C7Si5 [Amm2], P = 1.5 GPa / DFT-LDA (remark: doubtful) / DOS within ~0.4 eV of E_F 0.181 states/eV per atom
Ge2SbTa [P3m1], fixed VGe2Sb cell / r2SCAN+D3(BJ) / DOS within ~0.4 eV of E_F 0.502 states/eV per atom